bare monoclinic HfO2(001), ordered monolayer of the thiol C12H26S (R-SH → RS* + H*, R = dodecyl, H* on a surface anion), 2.53 molecules per nm², 2 per cell by rev-vdW-DF2 (remark: this kind of calculation missed its lab check; such changes were mostly too negative; includes a rearrangement of the surface) → vacuum level shift ΔE$_{vac}$ on coating, excluding band bending -0.76 eV
bare Ru(0001), ordered monolayer of the alcohol C18H38O (R-OH → RO* + ½ H2, R = octadecyl), 4.54 molecules per nm², 2 per cell by r2SCAN+rVV10 on rev-vdW-DF2 geometries (remark: this kind of calculation missed its lab check; such changes were mostly too negative) → work function change upon coating -1.81 eV
bare Cu(111), ordered monolayer of the amine C4H11N (R-NH2 → RNH2*, R = butyl), 3.64 molecules per nm², 1 per cell by rev-vdW-DF2 (remark: this kind of calculation missed its lab check; such changes were mostly too negative) → work function change upon coating -2.41 eV
bare W(110) surface, ordered monolayer of the thiol C6H6S (R-SH → RS* + ½ H2, R = phenyl), surface density 4.04 molecules per nm², 2 in each cell by rev-vdW-DF2 (remark: this kind of calculation missed its lab check; such changes were mostly too negative) → work function change upon coating -1.92 eV
pristine α-Al$_{2}$O$_{3}$(0001), ordered monolayer of the sulfonic acid C12H26O3S (R-SO3H → RSO3* + H*, R = dodecyl, H* on a surface anion), surface density 5.11 molecules per nm², 1 in each cell by BEEF-vdW on rev-vdW-DF2 geometries (remark: this kind of calculation missed its lab check; such changes were mostly too negative) → vacuum level shift ΔE$_{vac}$ on coating, excluding band bending -1.96 eV
bare Co(0001), ordered monolayer of the amine C8H19N (R-NH2 → RNH2*, R = octyl), 4.76 molecules per nm², 1 per cell by optB88-vdW on rev-vdW-DF2 geometries (remark: this kind of calculation missed its lab check; such changes were mostly too negative; noisy by about 0.05 eV) → work function change upon coating -2.97 eV
bare Mo(110), ordered monolayer of the carboxylic acid C13H26O2 (R-COOH → RCOO* + ½ H2, R = dodecyl), 4.09 molecules per nm², 2 per cell by BEEF-vdW on rev-vdW-DF2 geometries (remark: this kind of calculation missed its lab check; such changes were mostly too negative; a carboxylate has bent over, and binds through its carbon too) → work function change upon coating -0.65 eV